DFT results

[r2SCAN+rVV10] BeAl2SiN4 in I-42m, #121, (110) surface plane: surface energy = 2.77 J m⁻²
[r²SCAN] HfNb3Al2C2 in P63/mmc, (10-10) surface: surface energy = 2.08 J m⁻²
[r²SCAN] LaScCu2Si2 in P-3m1, #164, (10-12) surface plane: surface energy = 1.26 J m⁻²
[r²SCAN] CaMgZn in Amm2, (101) surface: surface energy = 0.78 J m⁻²
[r²SCAN] Sc5Ir4Si10 in P4/mbm, #127, (110) surface plane: surface energy = 1.52 J m⁻²
[r²SCAN] La5AgS8 in I-4, #82, (211) surface plane: surface energy = 0.63 J m⁻²
[r2SCAN+rVV10] Rb3Bi2I6Br3 in P-3m1, #164, (01-11) surface plane (remark: perhaps lowered by a distortion): surface energy = 0.16 J m⁻²
[r2SCAN+U] BaNiTeO6 in P312, (11-21) surface, no spin (remark: may be polar): surface energy = 1.08 J m⁻²
[r2SCAN+rVV10] Sb4Se3S3 in P21/m, #11, (10-3) surface plane: surface energy = 0.27 J m⁻²
[r²SCAN] fcc iron, (211) surface plane (remark: perhaps lowered by a distortion): surface energy = 2.26 J m⁻² [observed: Fe (γ, Fm-3m): mean surface energy = 2.15 J/m² (high temperature, near melting point)]
[r²SCAN] rocksalt-derived Mg2NbN3 in C2/m, #12, (10-1) surface plane: surface energy = 1.16 J m⁻²
[r²SCAN] orthorhombic dichromium boride, (111) surface plane: surface energy = 3.29 J m⁻²
[r2SCAN+rVV10] Sc6IrSb2 in P-62m, #189, (11-21) surface plane: surface energy = 1.37 J m⁻²
[r²SCAN] InGeO2 in R-3m, (11-20) surface: surface energy = 0.43 J m⁻²
[r²SCAN] Ni2PtSi4 in C2/m, #12, (31-2) surface plane, spin-restricted: surface energy = 1.55 J m⁻²
[r²SCAN] Mg2Ag6Ga3 in P-1, #2, (11-3) surface plane (remark: perhaps lowered by a distortion): surface energy = 0.84 J m⁻²
[r2SCAN+U] CaMgFe2Ti2(PO4)6 in R3, #146, (2-1-16) surface plane (remark: perhaps lowered by a distortion): surface energy = 0.84 J m⁻²
[r²SCAN] antifluorite dipotassium oxide, (331) surface plane: surface energy = 0.33 J m⁻²
[r²SCAN] epsilon1-Cu3Ge in Pmmn, (011) surface: surface energy = 1.11 J m⁻²
[r²SCAN] CoZr15O32 in P1, #1, (001) surface plane: surface energy = 1.30 J m⁻²
[r²SCAN] TbHf2Co9 in R-3m, #166, (02-21) surface plane: surface energy = 2.20 J m⁻²
[r²SCAN] Ca6PbO8 in Fm-3m, #225, (100) surface plane: surface energy = 0.75 J m⁻²
[r²SCAN] B2 SmRh, (211) surface plane: surface energy = 1.23 J m⁻²
[r²SCAN] half-Heusler MnPtSn in F-43m, (311) surface: surface energy = 1.29 J m⁻²
[r2SCAN+rVV10] La4Pt3Te in P63/mmc, #194, (10-13) surface plane: surface energy = 1.11 J m⁻²
[r²SCAN] AgTaN2 in I-42d, #122, (101) surface plane: surface energy = 1.83 J m⁻²
[r²SCAN] Pd13Al2 in C2/m, #12, (010) surface plane: surface energy = 1.71 J m⁻²
[r²SCAN] BaNi2Al5 in Immm, #71, (001) surface plane, spin-restricted: surface energy = 1.18 J m⁻²
[RPBE] BiIn4Te3 in I4/mmm, #139, (105) surface plane (remark: perhaps lowered by a distortion): surface energy = 0.16 J m⁻²
[r²SCAN] Fe2Co13 in C2/m, #12, (60-1) surface plane: surface energy = 2.49 J m⁻²
[r2SCAN+rVV10] MgAg2Zn in Fm-3m, #225, (331) surface plane (remark: perhaps lowered by a distortion): surface energy = 1.28 J m⁻²
[r2SCAN+rVV10] Mg3MnTe4 in P-4m2, #115, (114) surface plane: surface energy = 0.48 J m⁻²